Formula	Symmetry	System	Theory	Remark	Result
zinc-blende SiGe	F-43m	interstitial vanadium (V, which isn't a vacancy), an ordered alloy, charge 0, spin 1/2, about C3v symmetry, nucleus: Ge with 4 Si at 2.38 to 2.40 Å, 4.91 Å from the atom with the most spin	PBEsol on HSE06 geometries	the ground state is unsure	net spin on the atom (in its Voronoi cell) 0.028 electrons
Si32P4O74 supercell representing PSG with Si/P = 8	-	reaction Si-O + CH3OH → Si-OCH3 + H-O of one molecule with one Si-O bond, at the TS for cleavage of one typical Si–O bond (length 1.61 Å, Si–O–Si angle 162°, Si center bound to 4 O, departing O to 2 Si)	r2SCAN+rVV10	the glass is a bond-switching model	imaginary wavenumber with the rest of the glass held still 126 cm-1; distance from the attacked Si to the leaving O 2.08 Å; distance from the attacked Si to the molecule's O 1.75 Å; distance from the molecule's O to the transferred H 1.49 Å; distance from the leaving O to the transferred H 1.04 Å
amorphous In-Ga oxide (In:Ga = 3:1)	-	O atom (bonded to 1 In and 2 Ga; 3.63 Å from the defect) at interstitial H (charge -1; as a hydroxyl; nearest metals Ga at 2.3 Å, Ga at 2.4 Å, In at 2.8 Å, In at 3.0 Å and In at 3.1 Å)	HSE06 on r2SCAN geometries	such values missed their lab check; a learned potential made the glass; it may ionize in a larger cell; metals trap two of the electrons, and in HSE06 such forms are almost never as stable as charge +1	quadrupole coupling C_Q of ¹⁷O 5.47 MHz
tetragonal TiAl3	#139	Os_Al defect, energetically preferred site among the inequivalent ones	r2SCAN meta-GGA	not checked against measurements	solution energy (against bulk Os and bulk Al) 0.46 eV
wurtzite AlN	#186	Ti_Al-H_i associate, charge -2, spin 1, about Cs symmetry, nucleus: Ti with 1 H at 1.76 Å and 4 N at 2.11 to 2.19 Å, part of the defect and with the most spin	PBEsol on HSE06 geometries	not checked against measurements	quadrupole coupling eQVzz/h of ⁴⁷Ti -34.1 MHz
a-Ta2O5 with OH coverage of 4.7 nm⁻²	-	N atom (in C9H17N2Zr; bonded to 2 C and Zr; one of 2 alike) of the adsorbed product of the step O-H* + ZrCp(NMe2)3 → O-Zr(C5H5)(NMe2)2* + HNMe2, coverage = 0.79/nm2	HSE06 ΔSCF on r2SCAN+rVV10 geometries	its lab check passed, but had no case like this; one small patch, and a learned potential made the glass; the surface is metastable, as it has a lower form; the product may have lower forms	core-level N 1s binding energy (from the vacuum level of the adsorbate-free surface, calibrated to one measured line) 402.70 eV
quartz-type GeO2	-	F_O-H_i associate, charge 0, C1 symmetry, local vibrational mode: the highest of 3, mainly a stretch of Ge-H	r2SCAN meta-GGA	-	share of the mode's kinetic energy (on the defect's H) 0.99; angle of the motion from the c axis (for the defect's H) 86 degrees
the second transition state in the aqueous cleavage of the In-O bond of In(OH)2(H2O)-OIn(OH)2(H2O) (a cluster model of In2O3) by two HF	-	3 further explicit waters, etchant at 1 mol/L, its parts already together, a path on which the metal first binds the new group; at this point: In-F forms	B3LYP-D4/C-PCM	-	In-O distance (bond to the leaving group) 2.105 Å; magnitude of the imaginary frequency 76 cm-1; In-F distance (forming bond) 2.993 Å; angle between the forming bond and the bond to the leaving group 83 degrees
pristine hexagonal La2O3(0001)	-	C atom (in C6H18HfN3; bonded to 3 H and N; one of 6 alike) of the adsorbed product of the step Hf(NMe2)4 → Hf(NMe2)3* + NMe2*, coverage = 0.83/nm2	r2SCAN ΔSCF on r2SCAN+rVV10 geometries	not checked against measurements; the product may have lower forms; a little less sure, as it converged slowly	core-level C 1s binding-energy shift (relative to C bonded to 3 H and N in gaseous Hf(NMe2)4, a mean over 8 such atoms) -1.30 eV; final-state (screening) part of the C 1s shift (relative to C bonded to 3 H and N in gaseous Hf(NMe2)4, a mean over 8 such atoms) -0.87 eV
the reaction SiH2I2* → SiH2I* + I* on Co/Si-terminated CoSi(100) precovered with 0.6 iPr-dad per nm²	-	1.56 nm² cell, iPr-dad: 1,4-diisopropyl-1,4-diazabutadiene	r2SCAN+rVV10//rev-vdW-DF2	the same calculation in rev-vdW-DF2 missed its lab check on clean surfaces' barriers; the slab's lower magnetic state isn't used	energy of the transition state relative to the gas-phase reactant -2.71 eV
the aqueous cleavage of the Hf-N bond of Hf(OH)3-NHHf(OH)3 (a cluster model of the oxidised surface of a nitride of Hf) by acid hydrolysis with H3O⁺	-	3 further explicit waters, etchant at 1 mol/L, hydrolysis	ωB97M-V/SMD//B3LYP-D4	this method missed its lab check; the vibrations don't confirm a saddle; the metal has fewer neighbors than in many solids, so may react far more easily than its film; the metal may hold too few waters; ωB97M-V's barriers on metals are below measured ones; forms with a further bridge, which can be much lower, were left out	Gibbs energy barrier at 25 °C (largest rise from the reactants or any minimum reached first) 54.9 kJ/mol; log10 of the Eyring rate per bond in s⁻¹ (25 °C, 1 mol/L of etchant) 3.2
C2H6 adsorbate on Ni2Al3(10-11), Al-terminated	-	-	r2SCAN+rVV10//rev-vdW-DF2	the same calculation in rev-vdW-DF2 missed its lab check on binding energies	harmonic free energy of adsorption at 10 Pa (200 °C) 0.69 eV; harmonic free energy of adsorption at 10 Pa (300 °C) 0.87 eV; harmonic free energy of adsorption at 10 Pa (400 °C) 1.05 eV
hydroxylated MgO(111) with 9.8 of its 13.1 bridging OH groups per nm² replaced by Br	-	periodic surface cell, 0.92 nm² in area	RPBE//r2SCAN+rVV10	a rebuilt layer, which a real surface needn't reach	shift of the vacuum level from the unmodified surface (against the potential deep in the slab) 4.16 eV
bare 4H-SiC(11-20)	-	etch step CCl4(g) → CCl3 (on 1 Si) + Cl (on 1 Si), where the CCl3 is held only through its Cl, with no bond from its C to the surface (CCl4 breaking its C-Cl bond), 1.07 nm² cell	RPBE//r2SCAN+rVV10	not checked against measurements	adsorption energy before reaction (negative if bound) 0.18 eV
alpha-Al2O3	#167	C_O-F_O associate, charge 0, spin 1/2, about C1 symmetry, nucleus: O with 4 Al at 1.84 to 1.97 Å, 2.86 Å from the atom with the most spin	r2SCAN on HSE06 geometries	in a test radical the isotropic part was over 25% off the all-electron value	isotropic ¹⁷O hyperfine coupling a -14.2 MHz; axial ¹⁷O hyperfine coupling b (A∥ = a + 2b) -3.61 MHz
surface reaction CH2CHCHCH2_ads → CH2CHCCH2_ads + H_ads on Rh(211) with 5.6 × 10¹⁴ cm⁻² of preadsorbed O	-	slab area 1.07 × 10⁻¹⁴ cm² per cell	rev-vdW-DF2	this method missed its lab check on clean surfaces' barriers; the layer rearranges into a higher form than its reference, and a lower one may exist; the search may have missed a lower arrangement of the layer; any barrier to entering the layer is left out	energy of the transition state relative to the gas-phase reactant -1.12 eV